Task: estimate the a dielectric-dependent hybrid with spin–orbit coupling result for the β-Al$_x$In$_{1-x}$GaO$_3$ (x = 0.75)/β-(Al$_x$Ga$_{1-x}$)$_2$O$_3$ (x = 0.25) interface, strained to β-Ga$_2$O$_3$ (001).
Answer: electron barrier from the first layer into the second -0.052 eV, theoretical first layer's gap 5.496 eV and theoretical second layer's gap 5.391 eV

Q: What does r2SCAN+rVV10 give for 1L-MoSi$_2$N$_4$/1L-PtTeS?
A: The binding energy is 17.57 meV/Å², the spacing is 3.251 Å and the interface dipole is -0.219 eV.

Task: estimate the r2SCAN+rVV10 result for CoSi(110) (P2$_1$3) on Cu$_2$GeSe$_3$(010) (Cc).
Answer: shortest distance across 2.25 Å and interface dipole 0.36 eV

Task: estimate the r2SCAN with HSE06's opening result for amorphous SiO2/largely crystalline HfO2 with an oxide layer of 75% Al and 25% Ho (remark: a learned potential made the glass; 4f levels left out).
Answer: theoretical slab gap 4.944 eV

Q: What does r2SCAN+rVV10 with HSE06 band edges give for BaZrN$_2$(001) (P4/nmm) on InGaO$_3$(11$\bar{2}$0) (P6$_3$/mmc)?
A: The valence offset (film less substrate) is 1.07 eV and the conduction offset (film less substrate) is -0.25 eV.

Task: estimate the r²SCAN result for PtSb on N-terminated diamond(110).
Answer: interface energy 6.32 J/m²

Task: estimate the r2SCAN+rVV10 result for Ta$_2$O$_5$(100) (C2/c) on Ga$_2$O$_3$(01$\bar{1}$2) (R$\bar{3}$c).
Answer: work of separation 2.84 J/m², shortest distance across 1.92 Å and interface dipole 1.00 eV

Task: estimate the r2SCAN+rVV10 result for Fm-3m HfB12(110) on P-4m2 AlInAs2(100) [zincblende (110)].
Answer: shortest distance across 2.06 Å and interface dipole 0.19 eV